We ran DD-r2SCANH with spin-orbit coupling on K2Na4Te3 in I4/mmm and found that its energy by which the lowest direct gap exceeds the band gap with the DD-r2SCANH functional is 0.00 eV.